Relaxed structures from a DFT study of a Ge vacancy near the interface of pseudomorphic Ge on Si(001)

They can include metastable forms and reference structures, such as a clean host or a free molecule. Learned potentials proposed many of the starting structures, and made any amorphous part.

A periodic cell (Ge119Si120, charge -3, net moment 1 μB), relaxed in r2SCAN:
239
Lattice="12.174 0 0 0 12.174 0 0 0 33.8162" pbc="T T T"
Ge 7.913 0.612 0.727
Ge 11.558 1.831 0.726
Ge 3.042 3.044 0.72
Ge 6.699 4.258 0.726
Ge 10.346 5.476 0.727
Ge 1.821 6.699 0.731
Ge 5.478 7.913 0.729
Ge 9.129 9.131 0.727
Ge 0.606 10.349 0.729
Ge 4.262 11.564 0.731
Ge 12.169 0.008 2.189
Ge 3.653 1.224 2.19
Ge 7.304 2.434 2.201
Ge 10.955 3.654 2.201
Ge 2.43 4.865 2.19
Ge 6.089 6.08 2.19
Ge 9.732 7.301 2.191
Ge 1.217 8.527 2.2
Ge 4.867 9.736 2.199
Ge 8.527 10.961 2.192
Ge 1.823 0.62 3.64
Ge 4.261 5.468 3.64
Ge 6.704 10.347 3.649
Ge 5.477 1.817 3.66
Ge 9.129 3.044 3.666
Ge 0.607 4.271 3.661
Ge 7.908 6.698 3.656
Ge 11.554 7.915 3.65
Ge 3.043 9.131 3.665
Ge 10.353 11.563 3.659
Ge 9.735 1.209 5.126
Ge 1.218 2.439 5.117
Ge 4.866 3.648 5.117
Ge 8.524 4.878 5.126
Ge 0.02 6.108 5.121
Ge 3.664 7.282 5.103
Ge 7.294 8.522 5.12
Ge 10.969 9.739 5.125
Ge 2.421 10.979 5.104
Ge 6.066 12.155 5.121
Ge 7.892 0.598 6.579
Ge 11.575 1.8 6.583
Ge 3.043 3.043 6.59
Ge 6.685 4.287 6.583
Ge 10.367 5.49 6.578
Ge 1.826 6.774 6.593
Ge 5.442 7.994 6.585
Ge 9.13 9.131 6.576
Ge 0.649 10.263 6.592
Ge 4.26 11.489 6.59
Ge 3.623 1.171 8.016
Ge 7.282 2.442 8.028
Ge 10.978 3.645 8.028
Ge 2.464 4.915 8.016
Ge 6.087 6.148 8.016
Ge 9.846 7.342 8.047
Ge 8.413 10.918 8.048
Ge 12.172 12.112 8.017
Ge 4.43 9.596 8.144
Ge 1.666 8.663 8.156
Ge 11.779 7.958 9.436
Ge 6.479 10.306 9.435
Ge 1.867 0.394 9.513
Ge 5.429 1.867 9.481
Ge 9.13 3.043 9.475
Ge 0.656 4.222 9.48
Ge 4.218 5.696 9.514
Ge 7.951 6.745 9.469
Ge 10.309 11.515 9.471
Ge 3.505 7.755 10.789
Ge 2.573 10.516 10.802
Ge 6.028 0.001 10.931
Ge 9.732 1.195 10.921
Ge 1.256 2.327 10.901
Ge 4.83 3.762 10.902
Ge 8.527 4.892 10.92
Ge 0.059 6.087 10.931
Ge 7.255 8.551 10.932
Ge 11.001 9.708 10.936
Ge 7.888 0.598 12.368
Ge 11.577 1.806 12.37
Ge 3.043 3.044 12.374
Ge 6.684 4.281 12.371
Ge 10.373 5.489 12.366
Ge 1.907 6.736 12.357
Ge 5.396 7.91 12.354
Ge 9.127 9.131 12.36
Ge 0.685 10.349 12.36
Ge 4.182 11.528 12.359
Ge 3.65 1.204 13.825
Ge 7.294 2.438 13.822
Ge 10.967 3.649 13.821
Ge 2.437 4.884 13.825
Ge 6.066 6.108 13.828
Ge 9.732 7.306 13.832
Ge 1.195 8.508 13.844
Ge 4.891 9.75 13.842
Ge 8.527 10.954 13.834
Ge 0.018 12.155 13.829
Ge 1.827 0.617 15.296
Ge 5.474 1.82 15.288
Ge 9.131 3.044 15.276
Ge 0.613 4.267 15.287
Ge 4.26 5.47 15.297
Ge 7.902 6.696 15.286
Ge 11.553 7.912 15.305
Ge 3.044 9.129 15.281
Ge 6.705 10.351 15.306
Ge 10.358 11.565 15.288
Ge 6.094 0.004 16.764
Ge 9.739 1.22 16.751
Ge 1.217 2.441 16.76
Ge 4.87 3.646 16.761
Ge 8.52 4.868 16.751
Ge 12.166 6.083 16.762
Ge 3.65 7.307 16.755
Ge 7.31 8.519 16.764
Ge 10.95 9.741 16.765
Ge 2.437 10.953 16.753
Si 7.918 0.614 18.167
Si 11.563 1.828 18.162
Si 3.043 3.044 18.167
Si 6.697 4.258 18.163
Si 10.343 5.473 18.166
Si 1.825 6.695 18.161
Si 5.478 7.91 18.162
Si 9.13 9.131 18.172
Si 0.61 10.35 18.163
Si 4.261 11.566 18.162
Si 12.172 0.001 19.518
Si 3.652 1.216 19.521
Si 7.306 2.437 19.524
Si 10.955 3.65 19.524
Si 2.434 4.871 19.521
Si 6.088 6.086 19.52
Si 9.74 7.302 19.523
Si 1.217 8.521 19.519
Si 4.87 9.739 19.518
Si 8.521 10.959 19.524
Si 1.824 0.609 20.883
Si 5.478 1.827 20.885
Si 9.13 3.043 20.888
Si 0.609 4.261 20.884
Si 4.261 5.478 20.883
Si 7.913 6.695 20.885
Si 11.566 7.912 20.884
Si 3.044 9.13 20.882
Si 6.694 10.349 20.884
Si 10.348 11.566 20.885
Si 6.086 0 22.248
Si 9.738 1.216 22.249
Si 1.217 2.435 22.247
Si 4.868 3.652 22.247
Si 8.522 4.87 22.249
Si 0 6.087 22.247
Si 3.652 7.305 22.246
Si 7.304 8.523 22.246
Si 10.956 9.738 22.247
Si 2.433 10.956 22.245
Si 7.912 0.609 23.609
Si 11.565 1.826 23.609
Si 3.043 3.044 23.609
Si 6.695 4.261 23.609
Si 10.348 5.479 23.609
Si 1.826 6.696 23.608
Si 5.478 7.914 23.608
Si 9.13 9.131 23.608
Si 0.608 10.348 23.608
Si 4.259 11.566 23.607
Si -0.001 0 24.97
Si 3.651 1.217 24.97
Si 7.303 2.435 24.97
Si 10.956 3.652 24.97
Si 2.434 4.87 24.97
Si 6.086 6.087 24.97
Si 9.738 7.305 24.97
Si 1.217 8.522 24.97
Si 4.868 9.739 24.969
Si 8.521 10.956 24.97
Si 1.825 0.609 26.333
Si 5.477 1.826 26.333
Si 9.129 3.044 26.332
Si 0.608 4.262 26.332
Si 4.26 5.479 26.333
Si 7.912 6.697 26.332
Si 11.564 7.914 26.332
Si 3.043 9.131 26.332
Si 6.694 10.348 26.332
Si 10.347 11.566 26.332
Si 6.085 0 27.695
Si 9.738 1.218 27.694
Si 1.216 2.435 27.694
Si 4.868 3.653 27.694
Si 8.52 4.87 27.694
Si -0.001 6.088 27.694
Si 3.651 7.305 27.695
Si 7.303 8.522 27.694
Si 10.955 9.739 27.695
Si 2.433 10.956 27.695
Si 7.911 0.609 29.055
Si 11.564 1.826 29.055
Si 3.042 3.044 29.055
Si 6.694 4.262 29.055
Si 10.347 5.479 29.055
Si 1.825 6.697 29.057
Si 5.477 7.915 29.056
Si 9.129 9.131 29.056
Si 0.607 10.347 29.056
Si 4.259 11.566 29.056
Si 12.172 -0.001 30.417
Si 3.649 1.218 30.419
Si 7.301 2.436 30.416
Si 10.956 3.653 30.416
Si 2.434 4.87 30.418
Si 6.086 6.089 30.418
Si 9.738 7.305 30.418
Si 1.216 8.522 30.42
Si 4.868 9.74 30.42
Si 8.519 10.957 30.418
Si 1.823 0.608 31.782
Si 5.476 1.827 31.781
Si 9.129 3.044 31.777
Si 0.608 4.262 31.78
Si 4.26 5.481 31.782
Si 7.912 6.697 31.781
Si 11.563 7.913 31.783
Si 3.042 9.131 31.784
Si 6.694 10.35 31.783
Si 10.346 11.566 31.781
Si 6.085 0.002 33.14
Si 9.736 1.221 33.135
Si 1.214 2.433 33.136
Si 4.87 3.655 33.136
Si 8.522 4.868 33.135
Si -0.001 6.086 33.139
Si 3.649 7.305 33.141
Si 7.302 8.522 33.138
Si 10.955 9.74 33.139
Si 2.434 10.957 33.141

A periodic cell (Ge119Si120, charge -2, net moment 2 μB), relaxed in r2SCAN:
239
Lattice="12.174 0 0 0 12.174 0 0 0 33.8162" pbc="T T T"
Ge 7.914 0.613 0.726
Ge 11.558 1.834 0.723
Ge 3.042 3.044 0.713
Ge 6.702 4.254 0.723
Ge 10.347 5.475 0.725
Ge 1.822 6.699 0.729
Ge 5.478 7.912 0.726
Ge 9.13 9.131 0.726
Ge 0.607 10.35 0.726
Ge 4.264 11.563 0.728
Ge 12.167 0.01 2.182
Ge 3.655 1.226 2.182
Ge 7.304 2.432 2.201
Ge 10.956 3.656 2.202
Ge 2.43 4.862 2.183
Ge 6.092 6.078 2.182
Ge 9.732 7.3 2.189
Ge 1.218 8.528 2.196
Ge 4.868 9.735 2.195
Ge 8.529 10.961 2.19
Ge 1.82 0.63 3.628
Ge 4.266 5.456 3.627
Ge 11.555 7.916 3.648
Ge 6.705 10.346 3.646
Ge 5.475 1.815 3.658
Ge 9.13 3.044 3.666
Ge 0.61 4.274 3.66
Ge 7.908 6.695 3.653
Ge 3.043 9.131 3.66
Ge 10.355 11.566 3.656
Ge 9.733 1.207 5.126
Ge 1.216 2.441 5.115
Ge 4.869 3.646 5.116
Ge 8.527 4.88 5.125
Ge 0.022 6.112 5.12
Ge 3.67 7.272 5.083
Ge 7.299 8.522 5.116
Ge 10.966 9.739 5.121
Ge 2.416 10.989 5.084
Ge 6.066 12.151 5.118
Ge 7.887 0.597 6.579
Ge 11.572 1.801 6.583
Ge 3.043 3.043 6.587
Ge 6.689 4.286 6.582
Ge 10.374 5.491 6.579
Ge 1.847 6.762 6.584
Ge 5.445 7.971 6.572
Ge 9.13 9.131 6.58
Ge 0.648 10.286 6.58
Ge 4.243 11.502 6.58
Ge 3.61 1.173 8.02
Ge 7.28 2.441 8.028
Ge 10.979 3.646 8.028
Ge 2.476 4.913 8.021
Ge 6.102 6.145 8.021
Ge 9.879 7.352 8.045
Ge 8.38 10.909 8.045
Ge 12.156 12.114 8.021
Ge 1.688 8.675 8.11
Ge 4.41 9.584 8.096
Ge 6.439 10.291 9.448
Ge 1.855 0.394 9.522
Ge 5.424 1.866 9.481
Ge 9.13 3.043 9.476
Ge 0.661 4.223 9.48
Ge 4.23 5.695 9.523
Ge 7.975 6.75 9.469
Ge 11.818 7.974 9.451
Ge 10.284 11.509 9.472
Ge 3.511 7.744 10.803
Ge 2.567 10.522 10.809
Ge 6.014 0.001 10.932
Ge 9.727 1.194 10.922
Ge 1.253 2.331 10.907
Ge 4.833 3.758 10.908
Ge 8.532 4.892 10.921
Ge 0.072 6.087 10.933
Ge 7.252 8.542 10.934
Ge 11.002 9.717 10.938
Ge 7.884 0.593 12.368
Ge 11.572 1.806 12.373
Ge 3.043 3.045 12.379
Ge 6.687 4.281 12.374
Ge 10.377 5.494 12.365
Ge 1.91 6.734 12.371
Ge 5.399 7.904 12.366
Ge 9.125 9.132 12.361
Ge 0.683 10.355 12.37
Ge 4.175 11.529 12.369
Ge 3.646 1.207 13.834
Ge 7.292 2.436 13.823
Ge 10.966 3.652 13.822
Ge 2.44 4.881 13.834
Ge 6.065 6.101 13.837
Ge 9.731 7.307 13.833
Ge 1.193 8.511 13.849
Ge 4.891 9.75 13.846
Ge 8.526 10.954 13.836
Ge 0.018 12.161 13.836
Ge 1.825 0.619 15.305
Ge 5.474 1.821 15.292
Ge 9.129 3.044 15.276
Ge 0.612 4.267 15.29
Ge 4.26 5.468 15.307
Ge 7.902 6.695 15.29
Ge 11.55 7.913 15.309
Ge 3.043 9.13 15.285
Ge 6.705 10.35 15.309
Ge 10.357 11.565 15.291
Ge 6.093 0.004 16.767
Ge 9.739 1.221 16.751
Ge 1.215 2.443 16.766
Ge 4.871 3.644 16.767
Ge 8.519 4.866 16.753
Ge 12.165 6.083 16.764
Ge 3.648 7.308 16.759
Ge 7.309 8.519 16.766
Ge 10.949 9.742 16.769
Ge 2.437 10.953 16.757
Si 7.918 0.615 18.169
Si 11.562 1.829 18.165
Si 3.043 3.044 18.171
Si 6.697 4.258 18.167
Si 10.342 5.473 18.168
Si 1.823 6.696 18.164
Si 5.477 7.911 18.165
Si 9.128 9.131 18.175
Si 0.61 10.35 18.165
Si 4.26 11.567 18.164
Si 12.171 0.001 19.521
Si 3.651 1.216 19.525
Si 7.306 2.437 19.527
Si 10.953 3.65 19.527
Si 2.434 4.872 19.524
Si 6.088 6.086 19.522
Si 9.739 7.302 19.525
Si 1.215 8.522 19.522
Si 4.87 9.739 19.521
Si 8.52 10.96 19.526
Si 1.823 0.609 20.885
Si 5.477 1.827 20.886
Si 9.13 3.043 20.892
Si 0.608 4.261 20.886
Si 4.261 5.479 20.886
Si 7.912 6.695 20.886
Si 11.565 7.912 20.886
Si 3.043 9.131 20.883
Si 6.693 10.35 20.886
Si 10.348 11.566 20.887
Si 6.085 0.001 22.249
Si 1.216 2.435 22.248
Si 4.868 3.653 22.248
Si 0 6.087 22.248
Si 3.652 7.305 22.247
Si 7.304 8.523 22.247
Si 10.955 9.739 22.248
Si 2.433 10.956 22.246
Si 9.739 1.216 22.251
Si 8.521 4.871 22.251
Si 7.912 0.609 23.61
Si 11.565 1.826 23.61
Si 3.043 3.044 23.609
Si 6.694 4.261 23.61
Si 10.348 5.479 23.61
Si 1.826 6.696 23.609
Si 5.478 7.914 23.608
Si 9.129 9.131 23.609
Si 0.608 10.348 23.608
Si 4.258 11.566 23.608
Si -0.001 0 24.971
Si 3.651 1.217 24.971
Si 7.303 2.435 24.971
Si 10.956 3.653 24.971
Si 2.434 4.87 24.971
Si 6.086 6.088 24.971
Si 9.738 7.305 24.971
Si 1.217 8.522 24.97
Si 4.868 9.74 24.97
Si 8.52 10.957 24.971
Si 1.825 0.609 26.333
Si 5.477 1.826 26.332
Si 9.129 3.044 26.332
Si 0.608 4.262 26.332
Si 4.26 5.479 26.333
Si 7.912 6.697 26.332
Si 11.565 7.914 26.332
Si 3.043 9.131 26.332
Si 6.694 10.348 26.332
Si 10.347 11.566 26.332
Si 6.085 0 27.694
Si 9.738 1.218 27.694
Si 1.217 2.435 27.693
Si 4.868 3.653 27.693
Si 8.521 4.87 27.694
Si 0 6.088 27.694
Si 3.651 7.306 27.694
Si 7.304 8.523 27.694
Si 10.955 9.739 27.694
Si 2.434 10.956 27.694
Si 7.912 0.609 29.054
Si 11.565 1.826 29.054
Si 3.043 3.044 29.054
Si 6.694 4.262 29.054
Si 10.347 5.479 29.054
Si 1.826 6.697 29.056
Si 5.478 7.915 29.055
Si 9.129 9.131 29.056
Si 0.607 10.347 29.055
Si 4.259 11.565 29.056
Si 3.65 1.218 30.417
Si 7.302 2.436 30.414
Si 10.957 3.652 30.414
Si 2.436 4.87 30.417
Si 6.086 6.089 30.416
Si 9.738 7.305 30.417
Si 1.216 8.522 30.419
Si 4.869 9.74 30.419
Si 8.521 10.958 30.417
Si 12.172 12.173 30.416
Si 1.824 0.607 31.779
Si 5.477 1.827 31.778
Si 9.13 3.044 31.774
Si 0.609 4.262 31.777
Si 4.262 5.481 31.779
Si 7.913 6.696 31.78
Si 11.564 7.912 31.781
Si 3.042 9.131 31.782
Si 6.696 10.35 31.781
Si 10.347 11.566 31.78
Si 6.087 0.002 33.138
Si 9.736 1.222 33.133
Si 1.213 2.433 33.132
Si 4.872 3.655 33.133
Si 8.523 4.866 33.132
Si -0.001 6.085 33.137
Si 3.65 7.305 33.139
Si 7.304 8.522 33.137
Si 10.956 9.74 33.137
Si 2.435 10.957 33.138

A periodic cell (Ge119Si120, charge -4), relaxed in r2SCAN:
239
Lattice="12.174 0 0 0 12.174 0 0 0 33.8162" pbc="T T T"
Ge 7.911 0.613 0.731
Ge 11.559 1.837 0.729
Ge 3.041 3.046 0.715
Ge 6.698 4.256 0.727
Ge 10.346 5.479 0.73
Ge 1.82 6.702 0.733
Ge 5.476 7.916 0.729
Ge 9.128 9.133 0.736
Ge 0.606 10.35 0.729
Ge 4.262 11.564 0.732
Ge 12.167 0.01 2.187
Ge 3.652 1.227 2.186
Ge 7.297 2.432 2.207
Ge 10.959 3.661 2.208
Ge 2.429 4.865 2.187
Ge 6.09 6.082 2.186
Ge 9.736 7.303 2.201
Ge 1.217 8.53 2.203
Ge 4.864 9.736 2.203
Ge 8.522 10.963 2.202
Ge 1.818 0.631 3.633
Ge 4.265 5.46 3.633
Ge 5.47 1.811 3.669
Ge 9.129 3.046 3.664
Ge 0.613 4.283 3.671
Ge 7.906 6.697 3.658
Ge 11.561 7.921 3.664
Ge 3.041 9.133 3.671
Ge 6.697 10.345 3.662
Ge 10.353 11.567 3.661
Ge 9.725 1.211 5.125
Ge 1.215 2.443 5.117
Ge 4.868 3.648 5.118
Ge 8.533 4.88 5.124
Ge 0.04 6.123 5.143
Ge 3.67 7.273 5.092
Ge 7.296 8.516 5.128
Ge 10.967 9.748 5.134
Ge 2.413 10.991 5.093
Ge 6.046 12.145 5.139
Ge 7.883 0.59 6.582
Ge 11.56 1.815 6.581
Ge 3.041 3.045 6.59
Ge 6.699 4.274 6.58
Ge 10.376 5.501 6.582
Ge 1.863 6.785 6.621
Ge 5.446 7.953 6.59
Ge 9.13 9.132 6.585
Ge 0.646 10.306 6.6
Ge 4.226 11.483 6.614
Ge 3.59 1.175 8.029
Ge 7.279 2.43 8.031
Ge 10.977 3.66 8.031
Ge 2.495 4.913 8.03
Ge 6.105 6.114 8.027
Ge 12.152 12.148 8.028
Ge 9.887 7.36 8.052
Ge 1.704 8.72 8.148
Ge 4.396 9.544 8.127
Ge 8.371 10.904 8.051
Ge 5.433 1.817 9.481
Ge 9.129 3.044 9.476
Ge 0.651 4.275 9.481
Ge 7.981 6.739 9.47
Ge 11.818 8.007 9.466
Ge 6.439 10.26 9.462
Ge 10.277 11.522 9.472
Ge 1.821 0.471 9.556
Ge 4.263 5.619 9.557
Ge 3.549 7.717 10.689
Ge 2.524 10.548 10.695
Ge 9.718 1.2 10.926
Ge 1.23 2.4 10.906
Ge 4.856 3.69 10.907
Ge 8.539 4.889 10.926
Ge 0.081 6.126 10.938
Ge 7.25 8.515 10.944
Ge 11.002 9.745 10.949
Ge 6.004 12.137 10.936
Ge 1.963 6.752 12.335
Ge 5.373 7.861 12.345
Ge 4.121 11.512 12.331
Ge 7.874 0.585 12.369
Ge 11.566 1.822 12.376
Ge 3.042 3.045 12.386
Ge 6.693 4.266 12.379
Ge 10.386 5.503 12.366
Ge 9.124 9.133 12.36
Ge 0.706 10.399 12.35
Ge 3.643 1.189 13.818
Ge 7.295 2.427 13.828
Ge 10.964 3.66 13.827
Ge 2.444 4.899 13.82
Ge 6.075 6.095 13.835
Ge 9.735 7.312 13.833
Ge 1.214 8.527 13.807
Ge 4.869 9.734 13.804
Ge 8.521 10.95 13.837
Ge 0.007 12.168 13.835
Ge 1.823 0.62 15.299
Ge 5.463 1.818 15.285
Ge 9.13 3.044 15.281
Ge 0.622 4.27 15.283
Ge 4.263 5.467 15.303
Ge 7.908 6.692 15.289
Ge 11.574 7.921 15.284
Ge 3.043 9.13 15.276
Ge 6.681 10.344 15.283
Ge 10.351 11.57 15.292
Ge 9.736 1.22 16.756
Ge 1.217 2.444 16.762
Ge 4.869 3.643 16.763
Ge 8.521 4.867 16.757
Ge 12.17 6.09 16.752
Ge 3.65 7.308 16.752
Ge 7.303 8.522 16.753
Ge 10.956 9.74 16.756
Ge 2.435 10.953 16.75
Ge 6.087 12.172 16.755
Si 7.911 0.613 18.163
Si 11.564 1.829 18.163
Si 3.043 3.045 18.17
Si 6.695 4.258 18.164
Si 10.349 5.476 18.162
Si 1.825 6.697 18.159
Si 5.477 7.912 18.16
Si 9.128 9.132 18.16
Si 0.611 10.349 18.161
Si 4.258 11.566 18.159
Si 12.172 0 19.517
Si 3.651 1.215 19.522
Si 7.303 2.435 19.523
Si 10.956 3.652 19.522
Si 2.434 4.873 19.52
Si 6.087 6.087 19.518
Si 9.738 7.304 19.515
Si 1.216 8.521 19.518
Si 4.869 9.74 19.516
Si 8.521 10.958 19.518
Si 1.824 0.609 20.883
Si 5.476 1.827 20.885
Si 9.13 3.044 20.885
Si 0.609 4.262 20.884
Si 4.261 5.481 20.883
Si 7.913 6.696 20.881
Si 11.564 7.914 20.881
Si 3.043 9.131 20.881
Si 6.695 10.35 20.881
Si 10.348 11.566 20.882
Si 6.086 0.001 22.247
Si 9.739 1.217 22.247
Si 1.217 2.435 22.247
Si 4.867 3.654 22.246
Si 8.52 4.871 22.247
Si 12.172 6.088 22.246
Si 3.652 7.306 22.246
Si 7.304 8.523 22.244
Si 10.955 9.739 22.246
Si 2.433 10.956 22.245
Si 7.912 0.61 23.608
Si 11.564 1.827 23.608
Si 3.042 3.045 23.609
Si 6.694 4.263 23.608
Si 10.346 5.48 23.608
Si 1.825 6.697 23.607
Si 5.478 7.915 23.606
Si 9.129 9.132 23.607
Si 0.607 10.349 23.607
Si 4.259 11.567 23.607
Si 12.172 0 24.969
Si 3.651 1.218 24.97
Si 7.303 2.436 24.968
Si 10.954 3.653 24.969
Si 2.432 4.871 24.97
Si 6.085 6.089 24.97
Si 9.737 7.306 24.968
Si 1.215 8.523 24.969
Si 4.868 9.74 24.969
Si 8.52 10.958 24.969
Si 1.825 0.61 26.333
Si 5.477 1.828 26.333
Si 9.129 3.045 26.332
Si 0.606 4.263 26.333
Si 4.259 5.481 26.333
Si 7.911 6.698 26.332
Si 11.563 7.915 26.332
Si 3.042 9.132 26.332
Si 6.694 10.35 26.332
Si 10.346 11.567 26.332
Si 6.085 0.001 27.695
Si 9.737 1.219 27.694
Si 1.215 2.436 27.694
Si 4.867 3.654 27.694
Si 8.519 4.871 27.694
Si 12.172 6.089 27.695
Si 3.65 7.307 27.695
Si 7.303 8.524 27.695
Si 10.954 9.74 27.695
Si 2.433 10.957 27.695
Si 7.911 0.611 29.055
Si 11.564 1.828 29.056
Si 3.041 3.046 29.054
Si 6.693 4.264 29.056
Si 10.345 5.481 29.055
Si 1.824 6.698 29.057
Si 5.477 7.917 29.055
Si 9.128 9.133 29.058
Si 0.606 10.348 29.055
Si 4.259 11.567 29.057
Si 12.17 0 30.418
Si 3.648 1.22 30.418
Si 7.301 2.438 30.417
Si 10.955 3.654 30.417
Si 2.433 4.872 30.418
Si 6.085 6.091 30.418
Si 9.736 7.306 30.42
Si 1.213 8.524 30.421
Si 4.868 9.742 30.421
Si 8.519 10.96 30.42
Si 1.823 0.608 31.782
Si 5.475 1.828 31.782
Si 9.128 3.046 31.78
Si 0.607 4.264 31.781
Si 4.259 5.484 31.782
Si 7.91 6.698 31.785
Si 11.561 7.915 31.785
Si 3.041 9.133 31.784
Si 6.695 10.351 31.785
Si 10.345 11.569 31.785
Si 6.084 0.004 33.141
Si 9.735 1.224 33.139
Si 1.212 2.434 33.134
Si 4.869 3.657 33.135
Si 8.521 4.868 33.139
Si 12.172 6.088 33.14
Si 3.647 7.307 33.141
Si 7.303 8.524 33.142
Si 10.953 9.741 33.142
Si 2.434 10.958 33.141
